{"formula": "hexagonal BiSc4N3", "sg": "P63/mmc", "xc": "DFT (r2SCAN)", "absorption of a small sphere in water (400 to 700 nm) [μm²/μm³]": 27, "absorption of a small sphere in water (700 to 1350 nm) [μm²/μm³]": 7.0}
{"formula": "tetragonal Ba2InGa3Ge4", "sg": "P-4m2", "xc": "DFT (r2SCAN)", "absorption of a small sphere in water (400 to 700 nm) [μm²/μm³]": 11, "absorption of a small sphere in water (700 to 1350 nm) [μm²/μm³]": 4.9}
{"formula": "monoclinic ScHfZr2As4", "sg": "P2/m", "xc": "DFT (r2SCAN)", "absorption of a small sphere in water (400 to 700 nm) [μm²/μm³]": 16, "absorption of a small sphere in water (700 to 1350 nm) [μm²/μm³]": 12}
{"formula": "tetragonal Ru2ZrAl", "sg": "P4/mmm", "xc": "DFT (r2SCAN)", "absorption of a small sphere in water (400 to 700 nm) [μm²/μm³]": 8.6, "absorption of a small sphere in water (700 to 1350 nm) [μm²/μm³]": 9.0}
{"formula": "tetragonal SrAg4As2", "sg": "P42/mnm", "xc": "DFT (r2SCAN)", "absorption of a small sphere in water (400 to 700 nm) [μm²/μm³]": 14, "absorption of a small sphere in water (700 to 1350 nm) [μm²/μm³]": 4.4}
{"formula": "tetragonal CaLa4Pt4", "sg": "I4/m", "xc": "DFT (r2SCAN)", "absorption of a small sphere in water (400 to 700 nm) [μm²/μm³]": 25, "absorption of a small sphere in water (700 to 1350 nm) [μm²/μm³]": 5.4}
{"formula": "hexagonal Mn4GaGeC2", "sg": "P-6m2", "xc": "DFT (r2SCAN)", "absorption of a small sphere in water (400 to 700 nm) [μm²/μm³]": 12, "absorption of a small sphere in water (700 to 1350 nm) [μm²/μm³]": 4.1}
{"formula": "tetragonal Zr2TiNbN", "sg": "P4/mmm", "xc": "DFT (r2SCAN)", "absorption of a small sphere in water (400 to 700 nm) [μm²/μm³]": 15, "absorption of a small sphere in water (700 to 1350 nm) [μm²/μm³]": 5.0}